Calculated properties

Calculations on fluorinated m-HfO2 (001) surface, bridging F density 7.6 nm⁻², following replacement of 1.9 O nm⁻² at 2 F per O (1.05 nm² cell) with r2SCAN+rVV10 (remark: a rebuilt layer, which a real surface needn't reach; the starting surface has a lower form) yield a number of cleaved back bonds in the supercell of 4.